Relaxed structures from a DFT study of the reaction N-Ta(NMe2)4* + NH3 + NH3 → N-Ta(NH2)(NMe2)3* + HNMe2 + NH3 (co-reactant's ligand exchange; following N-H* + Ta(NMe2)5 → N-Ta(NMe2)4* + HNMe2; the grafted Ta is bonded to one NH of the surface) on β-Si3N4(0001) with 6.0 NH2 and 6.0 NH per nm²

They can include metastable forms, forms that only their symmetry keeps from distorting, and reference structures, such as a clean host or a free molecule. Many lattices were held, and may come from another functional. Learned potentials proposed many of the starting structures, and made any amorphous part.

A slab (6 C, 64 H, 73 N, 45 Si and 1 Ta atoms), relaxed in r2SCAN+rVV10 with the first 60 atoms held:
189
Lattice="13.1581 0 0 -6.5791 11.3953 0 0 0 27.5" pbc="T T F"
H 10.907 0.976 6
H 6.859 1.361 6
H 1.971 1.461 6
H 4.328 4.775 6
H 0.28 5.159 6
H 8.55 5.26 6
H -2.251 8.573 6
H 6.859 8.958 6
H 1.971 9.058 6
H 4.546 1.866 6.36
H -0.657 2.727 6.36
H 9.268 3.005 6.359
H -2.033 5.664 6.36
H 5.922 6.525 6.36
H 2.69 6.803 6.359
H 4.546 9.463 6.36
H -0.657 10.323 6.36
H -3.89 10.602 6.359
N 8.772 0 7.197
Si 10.487 0.212 7.197
Si 7.731 1.378 7.197
Si 1.52 2.207 7.197
N -0.203 2.392 7.197
N 4.609 2.426 7.197
N 8.752 2.779 7.197
N 2.193 3.798 7.197
Si 3.908 4.011 7.197
Si 1.152 5.177 7.197
Si 8.099 6.006 7.197
N -1.97 6.225 7.197
N 6.376 6.19 7.197
N 2.173 6.577 7.197
N -4.386 7.597 7.197
Si -2.672 7.809 7.197
Si 7.731 8.975 7.197
Si 1.52 9.804 7.197
N -0.203 9.989 7.197
N 4.609 10.023 7.197
N -4.406 10.375 7.197
N 4.386 0 8.649
N 10.985 1.02 8.649
N 1.97 1.372 8.649
N 6.782 1.406 8.649
Si 5.059 1.591 8.649
Si -1.152 2.42 8.649
Si 9.251 3.586 8.649
N -2.193 3.798 8.649
N 4.406 4.818 8.649
N 0.203 5.205 8.649
N 8.549 5.171 8.649
Si -1.52 5.39 8.649
Si 5.427 6.218 8.649
Si 2.672 7.384 8.649
N 4.386 7.597 8.649
N -2.173 8.617 8.649
N 1.97 8.969 8.649
N 6.782 9.003 8.649
Si 5.059 9.188 8.649
Si -1.152 10.017 8.649
Si -3.908 11.183 8.649
Si 10.491 0.199 10.103
Si 7.739 1.39 10.103
Si 1.504 2.208 10.1
N -0.22 2.389 10.094
N 4.616 2.413 10.092
N 8.762 2.791 10.091
N 2.192 3.799 10.131
Si 3.913 3.996 10.099
Si 1.16 5.191 10.098
Si 8.085 6.006 10.102
N -1.963 6.212 10.093
N 6.359 6.19 10.095
N 2.181 6.594 10.099
N 8.77 7.598 10.132
Si -2.667 7.797 10.101
Si 7.737 8.988 10.1
Si 1.506 9.802 10.112
N -0.219 9.985 10.095
N 4.614 10.007 10.095
N -4.4 10.388 10.092
N 2.192 11.392 10.134
N 0.216 5.226 11.548
Si -1.169 10.007 11.549
Si -3.91 11.201 11.549
N 4.385 0.002 11.638
N 10.988 0.996 11.558
N 1.947 1.374 11.553
N 6.799 1.429 11.553
Si 5.082 1.586 11.551
Si -1.167 2.402 11.554
Si 9.25 3.6 11.552
N -2.19 3.797 11.639
N 4.408 4.8 11.554
N 8.532 5.174 11.555
Si -1.505 5.383 11.551
Si 5.415 6.205 11.555
Si 2.661 7.402 11.565
N -2.171 8.599 11.556
N 1.937 8.972 11.584
N 6.794 9.02 11.556
Si 5.072 9.181 11.555
N 4.382 7.594 11.654
N -0.162 2.417 12.933
N 4.536 2.442 12.925
N 8.765 2.723 12.926
N -2.021 6.245 12.933
N 6.422 6.223 12.936
N -0.176 10.026 12.935
N 4.54 10.041 12.931
N -4.391 10.32 12.931
Si 10.465 0.228 13.026
Si 7.719 1.377 13.036
Si 1.529 2.206 13.013
Si 3.89 4.016 13.008
Si 1.136 5.152 13.01
Si 8.117 6.003 13.019
N 2.18 6.518 12.959
Si -2.68 7.818 13.017
Si 7.733 8.962 13.011
Si 1.514 9.819 13.053
N 8.76 0.002 13.192
N 2.187 3.795 13.176
N -4.384 7.595 13.183
H 4.094 1.809 13.594
H 9.496 2.699 13.637
H -0.504 3.096 13.615
H -2.439 5.611 13.615
H 2.973 6.396 13.596
H 6.084 6.904 13.618
H 4.172 9.41 13.637
H -3.638 10.283 13.619
H -0.575 10.623 13.654
H 1.819 7.941 14.303
N 10.94 1.094 14.436
N 2.09 1.371 14.423
N 4.336 4.921 14.413
N 0.111 5.05 14.391
N 8.664 5.167 14.428
N -2.212 8.694 14.443
N 6.741 8.916 14.42
H 1.772 0.418 14.54
H 11.928 1.295 14.526
N 6.782 1.449 14.453
H 5.961 2.034 14.472
H 5.323 5.114 14.532
H -0.543 5.805 14.545
N 1.902 8.949 14.51
H 8.346 4.215 14.558
H -1.212 8.79 14.578
H 6.101 9.686 14.568
H 6.745 0.661 15.094
H 0.59 4.8 15.244
H 10.567 0.671 15.28
H 1.988 1.898 15.281
H 3.924 4.578 15.272
H 8.578 5.699 15.285
H -2.64 8.314 15.28
H 7.238 8.684 15.27
H 4.341 8.285 15.37
H 8.388 1.152 16.214
H 4.755 6.871 16.339
H -0.762 10.298 16.345
C 4.446 7.925 16.393
Ta 1.757 9.316 16.462
N 0.183 10.625 16.527
H 1.39 6.322 16.609
H -0.362 6.174 16.879
H 5.268 8.486 16.867
H 6.7 0.051 17.117
C 8.986 0.926 17.094
H 9.863 1.588 17.072
N 3.202 8.062 17.13
N 2.835 10.925 17.14
C 0.571 6.602 17.273
N 0.461 8.046 17.377
H 11.332 0.077 17.833
H -1.59 7.989 17.899
H 8.416 1.206 17.999
C 3.902 10.838 18.129
H 0.744 6.133 18.256
H 3.493 6.33 18.299
C -0.625 8.358 18.287
H 4.259 9.82 18.251
C 3.319 7.411 18.416
H -0.706 9.431 18.454
H 2.416 7.56 19.009
H 4.173 7.805 18.99
H 3.567 11.203 19.115
H -0.473 7.868 19.262

A slab (6 C, 64 H, 73 N, 45 Si and 1 Ta atoms), relaxed in r2SCAN+rVV10 with the first 60 atoms held:
189
Lattice="13.1581 0 0 -6.5791 11.3953 0 0 0 27.5" pbc="T T F"
H 10.907 0.976 6
H 6.859 1.361 6
H 1.971 1.461 6
H 4.328 4.775 6
H 0.28 5.159 6
H 8.55 5.26 6
H -2.251 8.573 6
H 6.859 8.958 6
H 1.971 9.058 6
H 4.546 1.866 6.36
H -0.657 2.727 6.36
H 9.268 3.005 6.359
H -2.033 5.664 6.36
H 5.922 6.525 6.36
H 2.69 6.803 6.359
H 4.546 9.463 6.36
H -0.657 10.323 6.36
H -3.89 10.602 6.359
N 8.772 0 7.197
Si 10.487 0.212 7.197
Si 7.731 1.378 7.197
Si 1.52 2.207 7.197
N -0.203 2.392 7.197
N 4.609 2.426 7.197
N 8.752 2.779 7.197
N 2.193 3.798 7.197
Si 3.908 4.011 7.197
Si 1.152 5.177 7.197
Si 8.099 6.006 7.197
N -1.97 6.225 7.197
N 6.376 6.19 7.197
N 2.173 6.577 7.197
N -4.386 7.597 7.197
Si -2.672 7.809 7.197
Si 7.731 8.975 7.197
Si 1.52 9.804 7.197
N -0.203 9.989 7.197
N 4.609 10.023 7.197
N -4.406 10.375 7.197
N 4.386 0 8.649
N 10.985 1.02 8.649
N 1.97 1.372 8.649
N 6.782 1.406 8.649
Si 5.059 1.591 8.649
Si -1.152 2.42 8.649
Si 9.251 3.586 8.649
N -2.193 3.798 8.649
N 4.406 4.818 8.649
N 0.203 5.205 8.649
N 8.549 5.171 8.649
Si -1.52 5.39 8.649
Si 5.427 6.218 8.649
Si 2.672 7.384 8.649
N 4.386 7.597 8.649
N -2.173 8.617 8.649
N 1.97 8.969 8.649
N 6.782 9.003 8.649
Si 5.059 9.188 8.649
Si -1.152 10.017 8.649
Si -3.908 11.183 8.649
Si 10.493 0.199 10.103
Si 7.739 1.39 10.102
Si 1.505 2.208 10.101
N -0.22 2.388 10.095
N 4.619 2.416 10.094
N 8.762 2.79 10.093
N 2.194 3.799 10.13
Si 3.914 3.999 10.1
Si 1.16 5.189 10.099
Si 8.086 6.006 10.102
N -1.962 6.211 10.094
N 6.361 6.19 10.094
N 2.181 6.593 10.097
N -4.386 7.597 10.13
Si -2.665 7.797 10.1
Si 7.738 8.987 10.101
Si 1.505 9.803 10.107
N -0.219 9.99 10.092
N 4.615 10.006 10.099
N -4.4 10.39 10.093
N 2.193 11.393 10.133
N 0.217 5.216 11.55
Si -1.171 10.013 11.546
N 4.383 0.008 11.637
N 10.992 0.994 11.558
N 1.951 1.379 11.556
N 6.797 1.426 11.557
Si 5.078 1.593 11.556
Si -1.162 2.401 11.558
Si 9.252 3.598 11.554
N -2.189 3.794 11.643
N 4.41 4.802 11.555
N 8.535 5.17 11.552
Si -1.503 5.381 11.552
Si 5.419 6.205 11.557
Si 2.665 7.403 11.559
N -2.164 8.6 11.552
N 1.94 8.972 11.572
N 6.796 9.015 11.555
Si 5.076 9.181 11.561
Si -3.913 11.203 11.552
N 4.385 7.594 11.655
N -0.158 2.417 12.94
N 4.566 2.456 12.941
N 8.768 2.721 12.935
N -2.007 6.248 12.933
N 6.429 6.214 12.936
N 2.174 6.518 12.943
N 4.557 10.041 12.946
N -0.175 10.051 12.926
N -4.396 10.323 12.933
Si 10.476 0.224 13.026
Si 7.729 1.368 13.019
Si 1.536 2.207 13.021
Si 3.897 4.025 13.015
Si 1.139 5.151 13.012
Si 8.125 6.003 13.015
Si -2.672 7.819 13.013
Si 7.739 8.958 13.01
Si 1.512 9.823 13.033
N 2.195 3.797 13.178
N -4.375 7.592 13.17
N 2.192 11.392 13.186
H 4.145 1.821 13.622
H 9.526 2.664 13.618
H -0.502 3.086 13.63
H -2.418 5.617 13.623
H 2.944 6.437 13.61
H 6.102 6.907 13.612
H -3.639 10.28 13.617
H -0.52 10.735 13.6
H 4.258 9.413 13.69
H 1.586 7.929 14.24
N 10.896 1.121 14.435
N 6.734 1.317 14.429
N 2.104 1.377 14.426
N 4.343 4.943 14.421
N 0.141 5.078 14.417
N 8.689 5.174 14.421
N -2.227 8.717 14.42
N 6.752 8.869 14.415
H 5.337 5.099 14.542
H -1.243 8.913 14.548
N 1.829 8.907 14.474
H 1.788 0.426 14.56
H 11.88 1.314 14.571
H 6.071 2.07 14.554
H 8.398 4.215 14.556
H -0.509 5.84 14.559
H 6.059 9.583 14.584
H 10.495 0.677 15.257
H 7.249 1.13 15.28
H 2.032 1.914 15.282
H 3.919 4.6 15.276
H 0.677 4.909 15.259
H 8.642 5.705 15.281
H -2.648 8.385 15.279
H 7.234 8.609 15.265
H 4.297 7.246 15.557
H -0.291 10.439 15.779
N 4.21 8.058 16.168
Ta 2.387 8.907 16.355
H 5.443 10 16.512
H 5.007 8.076 16.788
H -0.293 7.516 16.898
C -0.333 10.358 16.865
H 11.837 0.299 16.969
H 2.263 5.014 16.996
H 0.089 5.795 17.047
N 3.464 10.572 16.995
N 1.775 7.073 17.051
H -1.264 9.831 17.138
C 4.909 10.672 17.178
H 9.905 1.263 17.309
H -0.426 11.382 17.27
H 3.621 6.111 17.353
C 0.378 6.803 17.376
N 0.825 9.673 17.389
H 8.388 0.377 17.544
C 2.558 5.945 17.515
C 9.465 0.326 17.687
H 5.203 10.454 18.218
H 0.202 6.832 18.463
H 2.394 5.758 18.59
H 9.671 0.302 18.77
C 0.775 9.61 18.833
H 1.626 9.045 19.229
H -0.148 9.118 19.177
H 0.793 10.613 19.287

A slab (6 C, 64 H, 73 N, 45 Si and 1 Ta atoms), relaxed in r2SCAN+rVV10 with the first 60 atoms held:
189
Lattice="13.1581 0 0 -6.5791 11.3953 0 0 0 27.5" pbc="T T F"
H 10.907 0.976 6
H 6.859 1.361 6
H 1.971 1.461 6
H 4.328 4.775 6
H 0.28 5.159 6
H 8.55 5.26 6
H -2.251 8.573 6
H 6.859 8.958 6
H 1.971 9.058 6
H 4.546 1.866 6.36
H -0.657 2.727 6.36
H 9.268 3.005 6.359
H -2.033 5.664 6.36
H 5.922 6.525 6.36
H 2.69 6.803 6.359
H 4.546 9.463 6.36
H -0.657 10.323 6.36
H -3.89 10.602 6.359
N 8.772 0 7.197
Si 10.487 0.212 7.197
Si 7.731 1.378 7.197
Si 1.52 2.207 7.197
N -0.203 2.392 7.197
N 4.609 2.426 7.197
N 8.752 2.779 7.197
N 2.193 3.798 7.197
Si 3.908 4.011 7.197
Si 1.152 5.177 7.197
Si 8.099 6.006 7.197
N -1.97 6.225 7.197
N 6.376 6.19 7.197
N 2.173 6.577 7.197
N -4.386 7.597 7.197
Si -2.672 7.809 7.197
Si 7.731 8.975 7.197
Si 1.52 9.804 7.197
N -0.203 9.989 7.197
N 4.609 10.023 7.197
N -4.406 10.375 7.197
N 4.386 0 8.649
N 10.985 1.02 8.649
N 1.97 1.372 8.649
N 6.782 1.406 8.649
Si 5.059 1.591 8.649
Si -1.152 2.42 8.649
Si 9.251 3.586 8.649
N -2.193 3.798 8.649
N 4.406 4.818 8.649
N 0.203 5.205 8.649
N 8.549 5.171 8.649
Si -1.52 5.39 8.649
Si 5.427 6.218 8.649
Si 2.672 7.384 8.649
N 4.386 7.597 8.649
N -2.173 8.617 8.649
N 1.97 8.969 8.649
N 6.782 9.003 8.649
Si 5.059 9.188 8.649
Si -1.152 10.017 8.649
Si -3.908 11.183 8.649
Si 10.493 0.198 10.103
Si 7.742 1.388 10.099
Si 1.503 2.21 10.1
N -0.221 2.388 10.096
N 4.618 2.417 10.091
N 8.764 2.79 10.091
N 2.192 3.801 10.129
Si 3.913 3.999 10.1
Si 1.16 5.192 10.1
Si 8.085 6.007 10.101
N -1.962 6.21 10.094
N 6.359 6.191 10.096
N 2.181 6.595 10.1
N -4.387 7.597 10.132
Si -2.665 7.796 10.101
Si 7.737 8.987 10.101
Si 1.505 9.8 10.115
N -0.218 9.986 10.09
N 4.615 10.005 10.1
N -4.402 10.389 10.09
N 2.194 11.39 10.133
N 6.799 1.426 11.549
Si 5.082 1.588 11.546
Si 9.253 3.602 11.55
Si -1.176 10.013 11.539
Si -3.91 11.206 11.543
N 4.382 0.008 11.62
N 10.991 0.99 11.561
N 1.949 1.378 11.552
Si -1.163 2.398 11.561
N -2.187 3.795 11.642
N 4.412 4.798 11.556
N 0.219 5.222 11.553
N 8.532 5.174 11.554
Si -1.502 5.382 11.554
Si 5.415 6.205 11.557
Si 2.661 7.403 11.566
N -2.166 8.598 11.553
N 1.928 8.969 11.592
N 6.796 9.02 11.559
Si 5.074 9.181 11.562
N 4.383 7.595 11.656
N -0.157 2.407 12.942
N 4.57 2.441 12.931
N 8.771 2.722 12.925
N -2.018 6.245 12.934
N 6.425 6.225 12.937
N 4.555 10.041 12.949
N -0.191 10.067 12.921
N -4.381 10.325 12.924
Si 10.465 0.22 13.028
Si 7.731 1.371 13.011
Si 1.537 2.201 13.019
Si 3.903 4.007 13.012
Si 1.146 5.146 13.013
Si 8.121 6.009 13.017
N 2.185 6.515 12.956
Si -2.674 7.821 13.017
Si 7.744 8.971 13.009
Si 1.488 9.818 13.06
N 2.199 3.79 13.174
N -4.381 7.599 13.18
N 2.183 11.388 13.179
H 4.167 1.807 13.622
H 9.529 2.669 13.609
H -0.499 3.078 13.632
H -2.443 5.613 13.615
H 2.979 6.399 13.591
H 6.084 6.9 13.621
H -3.621 10.279 13.605
H -0.542 10.754 13.588
H 4.226 9.413 13.679
H 1.657 7.926 14.281
N 10.88 1.121 14.435
N 6.756 1.34 14.426
N 2.109 1.369 14.422
N 4.349 4.903 14.416
N 0.137 5.064 14.409
N 8.679 5.173 14.421
N -2.223 8.716 14.422
N 6.77 8.955 14.435
H 8.383 4.214 14.543
H 5.329 5.116 14.549
H -0.539 5.807 14.524
H -1.24 8.924 14.547
N 1.767 8.924 14.528
H 1.797 0.416 14.555
H 11.851 1.32 14.632
H 6.111 2.103 14.581
H 6.132 9.731 14.565
H 10.355 0.838 15.254
H 7.282 1.108 15.26
H 2.046 1.903 15.28
H 3.911 4.601 15.277
H 0.656 4.92 15.266
H 8.615 5.698 15.283
H -2.638 8.393 15.287
H 7.303 8.78 15.278
H 3.612 7.121 15.588
H 5.249 7.773 15.665
H -0.69 10.808 15.677
C 4.353 7.557 16.259
H -0.393 7.194 16.386
Ta 1.905 9.148 16.501
C -0.754 10.749 16.761
N 3.843 8.76 16.9
H 4.612 6.78 16.999
H -1.803 10.539 17.026
N 2.425 11.052 16.983
H 3.382 11.368 17.082
H 6.052 0.363 17.16
H 0.158 5.71 17.191
C 0.133 6.808 17.261
H 5.721 9.62 17.337
N 0.122 9.737 17.299
N 1.482 7.344 17.354
H 8.399 0.284 17.501
C 4.801 9.283 17.843
H 2.368 5.588 18.139
H -0.468 7.056 18.151
C 2.199 6.646 18.4
H 4.386 10.123 18.403
H 3.163 7.114 18.594
H 5.109 8.516 18.574
C -0.02 9.688 18.74
H -1.065 9.497 19.029
H 0.606 8.903 19.172
H 0.27 10.645 19.213
H 1.627 6.647 19.344

A slab (6 C, 64 H, 73 N, 45 Si and 1 Ta atoms), relaxed in r2SCAN+rVV10 with the first 60 atoms held:
189
Lattice="13.1581 0 0 -6.5791 11.3953 0 0 0 27.5" pbc="T T F"
H 10.907 0.976 6
H 6.859 1.361 6
H 1.971 1.461 6
H 4.328 4.775 6
H 0.28 5.159 6
H 8.55 5.26 6
H -2.251 8.573 6
H 6.859 8.958 6
H 1.971 9.058 6
H 4.546 1.866 6.36
H -0.657 2.727 6.36
H 9.268 3.005 6.359
H -2.033 5.664 6.36
H 5.922 6.525 6.36
H 2.69 6.803 6.359
H 4.546 9.463 6.36
H -0.657 10.323 6.36
H -3.89 10.602 6.359
N 8.772 0 7.197
Si 10.487 0.212 7.197
Si 7.731 1.378 7.197
Si 1.52 2.207 7.197
N -0.203 2.392 7.197
N 4.609 2.426 7.197
N 8.752 2.779 7.197
N 2.193 3.798 7.197
Si 3.908 4.011 7.197
Si 1.152 5.177 7.197
Si 8.099 6.006 7.197
N -1.97 6.225 7.197
N 6.376 6.19 7.197
N 2.173 6.577 7.197
N -4.386 7.597 7.197
Si -2.672 7.809 7.197
Si 7.731 8.975 7.197
Si 1.52 9.804 7.197
N -0.203 9.989 7.197
N 4.609 10.023 7.197
N -4.406 10.375 7.197
N 4.386 0 8.649
N 10.985 1.02 8.649
N 1.97 1.372 8.649
N 6.782 1.406 8.649
Si 5.059 1.591 8.649
Si -1.152 2.42 8.649
Si 9.251 3.586 8.649
N -2.193 3.798 8.649
N 4.406 4.818 8.649
N 0.203 5.205 8.649
N 8.549 5.171 8.649
Si -1.52 5.39 8.649
Si 5.427 6.218 8.649
Si 2.672 7.384 8.649
N 4.386 7.597 8.649
N -2.173 8.617 8.649
N 1.97 8.969 8.649
N 6.782 9.003 8.649
Si 5.059 9.188 8.649
Si -1.152 10.017 8.649
Si -3.908 11.183 8.649
Si 10.492 0.199 10.1
Si 7.739 1.391 10.103
Si 1.505 2.21 10.1
N -0.218 2.391 10.092
N 4.617 2.415 10.092
N 8.762 2.791 10.093
N 2.192 3.801 10.13
Si 3.913 3.998 10.1
Si 1.16 5.193 10.103
Si 8.083 6.006 10.101
N -1.962 6.21 10.093
N 6.358 6.191 10.096
N 2.179 6.598 10.103
N 8.77 7.597 10.129
Si -2.666 7.795 10.098
Si 7.737 8.988 10.1
Si 1.506 9.802 10.114
N -0.218 9.985 10.092
N 4.614 10.007 10.095
N -4.402 10.39 10.092
N 2.193 11.393 10.135
Si 5.079 1.585 11.549
Si -1.171 10.005 11.545
Si -3.911 11.202 11.548
N 4.384 0.002 11.629
N 10.995 0.997 11.553
N 1.948 1.377 11.554
N 6.798 1.431 11.556
Si -1.163 2.406 11.552
Si 9.248 3.603 11.553
N -2.191 3.795 11.638
N 4.408 4.8 11.556
N 0.22 5.227 11.559
N 8.527 5.173 11.553
Si -1.502 5.38 11.551
Si 5.413 6.205 11.557
Si 2.661 7.41 11.569
N -2.168 8.594 11.55
N 1.939 8.98 11.591
N 6.793 9.021 11.555
Si 5.073 9.181 11.555
N 4.383 7.595 11.654
N -0.155 2.434 12.93
N 4.552 2.441 12.927
N 8.761 2.733 12.937
N -2.018 6.239 12.929
N 6.418 6.216 12.94
N -0.178 10.048 12.925
N 4.543 10.043 12.934
N -4.388 10.319 12.929
Si 10.472 0.23 13.017
Si 7.722 1.38 13.026
Si 1.536 2.213 13.015
Si 3.896 4.011 13.01
Si 1.142 5.166 13.026
Si 8.114 6.002 13.018
N 2.179 6.534 12.964
Si -2.685 7.807 13.005
Si 7.735 8.962 13.008
Si 1.508 9.836 13.058
N 8.769 0.016 13.189
N 2.192 3.803 13.181
N 8.769 7.592 13.17
H 4.143 1.808 13.616
H 9.516 2.684 13.622
H -0.499 3.11 13.614
H -2.422 5.608 13.622
H 2.956 6.444 13.622
H 6.081 6.893 13.624
H 4.177 9.409 13.64
H -3.627 10.269 13.607
H -0.538 10.728 13.595
N 10.952 1.126 14.404
N 6.724 1.32 14.422
N 2.089 1.371 14.42
N 4.358 4.889 14.425
N 0.145 5.095 14.436
N 8.677 5.176 14.425
H 1.725 8.006 14.354
N -2.227 8.683 14.415
N 6.745 8.925 14.42
H 1.785 0.412 14.527
H 11.939 1.336 14.488
N 1.863 9.012 14.541
H 6.046 2.049 14.587
H 8.376 4.222 14.569
H 5.35 5.052 14.551
H -0.493 5.865 14.591
H -1.23 8.783 14.559
H 6.122 9.71 14.557
H 10.58 0.754 15.267
H 7.133 0.959 15.274
H 1.981 1.888 15.284
H 3.931 4.545 15.276
H 0.667 4.889 15.28
H 8.648 5.714 15.28
H -2.666 8.344 15.263
H 7.25 8.708 15.271
H 4.526 6.968 15.548
H -0.933 10.446 15.548
H 4.43 8.73 15.667
C 4.392 7.806 16.244
H 8.903 0.872 16.542
Ta 1.844 9.175 16.535
C -0.926 10.574 16.626
H 5.206 0.162 16.839
H 5.251 7.827 16.935
N 3.132 7.696 16.967
H -1.603 9.816 17.065
H 10.535 1.068 17.222
N 0.495 7.845 17.229
N 0.411 10.493 17.171
C 9.568 0.556 17.347
H 0.633 6.844 17.267
N 3.17 10.508 17.364
H 3.291 5.648 17.454
H -0.385 8.087 17.666
C 3.182 6.633 17.939
H 5.155 10.631 18.093
H 9.147 0.929 18.296
C 4.178 10.202 18.366
H 4.291 9.129 18.5
H 2.281 6.624 18.554
H 4.048 6.745 18.612
C 0.347 10.799 18.59
H 6.577 0.434 18.758
H -0.363 10.131 19.108
H 1.322 10.679 19.067
H 3.908 10.637 19.344
